Calculated properties

compound; case; method; remark; result
dissociation of adsorbed CH3CH2C into adsorbed CH3CHC and H on Co(0001); -; rev-vdW-DF2; -; "length of the breaking C-H bond in the transition state 1.56 Å; transition-state imaginary-mode wavenumber with immobile slab atoms, sign dropped 880 cm⁻¹; Bader charge on the adsorbate in the transition state (net) -0.54 e; E_ZPE(TS) − E_ZPE(IS) -0.15 eV"
the reactant complex of the gas-phase reaction MoH2Cp2 + Si(OSiH3)3 → MoHCp2 + SiH(OSiH3)3; "doublet; second reactant: a molecular model of an E′ centre, which is a threefold Si with an unpaired electron; surface modeled: silica"; r2SCAN-D4//ωB97X-D3(BJ); not checked against measurements; enthalpy relative to the separated reactants at 298 K -143.9 kJ mol⁻¹
one W atom adsorbed on 2% biaxially tensile-strained free-standing monolayer h-BN with a single B vacancy; adatom at its adsorption site, supercell with 71 sheet atoms; r2SCAN+rVV10; -; "E_HOMO − E_vac (atom side) -4.01 eV; lowest unoccupied level relative to vacuum on the atom side -1.87 eV"
a-In–Ga–Zn–O with cation ratio In:Ga:Zn = 3:1:1; O atom (bonded to 1 In and 2 Ga at 1.83 to 2.14 Å), non-defective cell, melt-quench realization 2; HSE06 on r2SCAN geometries; "such values missed their lab check; a learned potential made the glass"; oxygen-17 quadrupolar coupling C_Q 4.93 MHz